{"compound": "Lu- and Nb-codoped o-Hf0.5Zr0.5O2 (Pca2₁), Lu at 12.5% and Nb at 12.5% of the cation sublattice", "system": "zero external stress, random alloy modelled by one Hf12Zr12Lu4Nb4O64 SQS", "method": "r2SCAN", "remark": "not checked against measurements", "BH [GPa]": 190, "GH [GPa]": 104}
{"compound": "cubic GaAs", "space_group": "#216", "system": "oxygen on the arsenic sublattice at the As-core 90° Shockley partial dislocation, Burgers vector 1/6⟨112⟩, line along ⟨110⟩, glide plane (111), core structure: glide set, with the double-period reconstruction, one defect per 16.0 Å of line", "method": "r2SCAN", "nearest-neighbor distance of O at the dislocation core, charge state -1 [Å]": 1.93, "net atomic charge of O at the dislocation core from Löwdin population analysis, charge state -1 [e]": -0.69, "distance of the lowest-energy site from the dislocation core centre, charge state -1 [Å]": 3.8, "ΔV/V (Voronoi) of its most favorable site in the clean core (q = -1) [%]": -2.0}
{"compound": "GaN", "system": "defect pair of the gallium self-interstitial and boron on the gallium site, charge +1, atom: N with 1 B at 1.27 Å and 3 Ga at 2.05 to 2.08 Å, 1.3 Å from the defect", "method": "r2SCAN", "ground-state Bader charge of N [e]": -2.00, "change in N Bader charge relative to the perfect crystal [e]": -0.39}
{"compound": "amorphous multicomponent oxide with In, Ga and Zn cations in a mole ratio of 5:1:6", "system": "O atom (bonded to 1 In, 1 Ga and 2 Zn; 3.92 Å from the defect) at an O vacancy (charge +2; the missing O was bonded to 2 In and 1 Zn; nearest metals Zn at 2.1 Å, In at 2.4 Å, In at 2.4 Å, Zn at 3.0 Å and In at 3.3 Å)", "method": "LAK on r²SCAN geometries", "remark": "such values missed their lab check; a learned potential made the glass; includes a lasting rearrangement of the glass; the sign means little, as η is near 1", "¹⁷O quadrupolar coupling constant C_Q [MHz]": -1.66}